Computed values

Crystal  Symmetry  Case  Theory  Remark  Result
Ge3S5  #20  -  r²SCAN+rVV10  -  crystallographic density D_x 3.34 g/cm3; energy above the convex hull of competing phases 9 meV atom⁻¹; cohesive energy per atom 3.81 eV per atom
O7Ru2Si  #17  -  r²SCAN+rVV10  -  net magnetization 0.0 μ_B/atom
Mo6Co5Si7  Ama2  (010) surface, no spin  DFT (r2SCAN)  -  E_vac − E_F 4.3 eV
Cu3FeO3  #29  -  r²SCAN+U  -  formation energy -0.9 eV per atom
BiNbTa6  #200  -  DFT (r2SCAN)  -  net magnetization 0.0 μ_B/atom
Ba3Se5Si  #140  -  SCAN  -  mean atomic volume 30 Å3/atom
TiTaN3  C2/m  -  DFT (r2SCAN)  -  mean atomic volume 12 Å3/atom
BiF6Mn  #11  -  r²SCAN+U+rVV10  the magnetic order is undecided  maximum magnetic moment on an individual atom 3.29 μB; μ_0M_s 0.45 T; FM stabilisation energy against the most favourable competing order 0.0 meV per magnetic atom
Be2H6Mg  #15  -  DFT (r2SCAN)  -  net magnetization 0.0 μ_B/atom
Au2GeV5  #140  -  DFT (r2SCAN)  -  net magnetization 0.0 μ_B/atom
Ni4RuTa3Te4  P2/m  -  r²SCAN+rVV10  -  formation energy -0.4 eV per atom
IrO6Sc2Sr  #7  -  DFT (r2SCAN)  the magnetic order is undecided  maximum magnetic moment on an individual atom 0.50 μB; μ_0M_s 0.10 T; absolute value of the spin polarization at E_F 91 %; FM stabilisation energy against the most favourable competing order 0.0 meV per magnetic atom
O6Ti2W  #10  -  r²SCAN+U  -  net magnetization 0.0 μ_B/atom
Sb2Po2Se  R-3m  start: HSE06  G₀W₀@HSE06 with spin-orbit coupling  -  G₀W₀ margin of the topological class 0.58 eV; signed inversion gap at the G0W0 level (negative when bands are inverted) -0.82 eV; lasting inversion energy from one-shot GW -0.58 eV
Ag2CoGe2Te5  #4  -  r²SCAN+rVV10  -  maximum magnetic moment on an individual atom 1.11 μB; μ_0M_s 0.05 T; absolute value of the spin polarization at E_F 100 %; FM stabilisation energy against the most favourable competing order 6 meV per magnetic atom
Al3Fe4Mn  #139  -  DFT (r2SCAN)  -  E(lowest collinear) − E(spin spiral) 0.0 meV per magnetic atom; twist rate of the spin spiral 0 ° per nm; canting angle from collinear alignment of the spin spiral's closest spins that rotate relative to each other 0.00 degrees; relative reduction in the energy cost of a spin twist due to competing magnetic couplings 55 %
Al2MgN4Zr  #166  -  DFT (r2SCAN)  -  formation energy -1.4 eV per atom
NbVS6  Pm  -  r²SCAN+rVV10  -  net magnetization 0.0 μ_B/atom
Mn2Si2Sm  #139  -  DFT (r2SCAN)  4f moments left out  net magnetization 0.0 μ_B/atom
HfO12W4  #2  -  r²SCAN+U  -  formation energy -2.3 eV per atom
Ba2H3LaO6Ti3  #123  -  DFT (r2SCAN)  -  mean atomic volume 13 Å3/atom
TiCo2Pt  P4/mmm  -  DFT (r2SCAN)  -  net magnetization 0.5 μ_B/atom
FeO3  #12  -  r²SCAN+U with spin-orbit coupling  -  angle of spin canting 1.34 degrees; weak ferromagnetic component of the moment per magnetic ion 0.112 μB
Bi3Ca3Rh  #11  -  DFT (r2SCAN)  -  crystallographic density D_x 6.65 g/cm3; energy above the convex hull of competing phases 48 meV atom⁻¹; cohesive energy per atom 3.43 eV per atom; D(E_F) 0.39 per eV per atom